Calculated properties

When substitutional antimony on the gallium site in ZnInGaO4 (R3m, rhombohedral) (RTA, T = 300 K, defect concentration 1×10²⁰ cm⁻³, charge state 0, ordered model) is calculated with r²SCAN + T-matrix and Boltzmann transport (remark: this method missed its lab check; the real, disordered material conducts heat much less well; rough, as an atom is too loosely held to be harmonic), the phonon mean free path at 50% cumulative thermal conductivity is 54 nm.
We ran HSE06 (partly with r²SCAN force constants) + T-matrix and Boltzmann transport on substitutional gallium on the zirconium site in m-ZrO2 (BTE-RTA, T = 300 K, q = -1, n_def = 1e20 cm⁻³, carrier-phonon scattering not included) (remark: the same calculation in r2SCAN missed its lab check on dopants that give free carriers; the defect's scattering is probably a little low; the host's anharmonic force constants fit less well than usual) and found that its phonon mean free path at 50% cumulative thermal conductivity is 21 nm.